First-principles data

tetragonal AgO₄SbZn (I-4); r²SCAN; unit cell dimension a 5.338 Å; lattice parameter c 8.203 Å; ρ 5.101 g cm⁻³; average nearest-neighbor distance ⟨d_NN⟩ 1.964 Å
monoclinic Cd₄S₃SeTe₂Zn₂ (C2), -3% equibiaxial strain in (001); HSE; unit cell dimension a 5.813 Å; lattice constant b 17.49 Å; lattice parameter c 6.214 Å; ρ 5.314 g cm⁻³; average nearest-neighbor distance ⟨d_NN⟩ 2.515 Å; minimum first-shell distance around Se 2.498 Å
monoclinic Bi₂La₂PSbY₂ (P2/m), -1.2% equibiaxial strain in (100); r²SCAN; unit cell dimension a 7.827 Å; lattice constant b 4.384 Å; lattice parameter c 7.690 Å; ρ 6.844 g cm⁻³; average nearest-neighbor distance ⟨d_NN⟩ 3.092 Å; minimum first-shell distance around La 3.022 Å
2H-Se₂Ta (P6₃/mmc), ε_[1-100] = -1.6%, uniaxial; r2SCAN+D3(BJ); unit cell dimension a 3.411 Å; lattice parameter c 12.99 Å; ρ 8.505 g cm⁻³; average nearest-neighbor distance ⟨d_NN⟩ 2.577 Å; minimum first-shell distance around Se 2.577 Å; longest Se bond length in the first coordination shell 2.593 Å; vs observed: unstrained Se2Ta (2H, P63/mmc): a = 3.437 Å, density 8.669 g/cm³